DFT results

We ran r2SCAN meta-GGA on Na3TbHfO5 in Fddd (remark: 4f moments left out) and found that its magnetization M is 0.00 μB per atom.
We ran r2SCAN meta-GGA on tetragonal AlMnRh2 in #123 and found that its magnetization M is 0.00 μB per atom.
When monoclinic Sn3BN5 in #11 is calculated with r2SCAN meta-GGA, the magnetization M is 0.00 μB per atom.
We ran r2SCAN meta-GGA on trigonal ReNaSiO6 in #149 and found that its magnetization M is 0.00 μB per atom.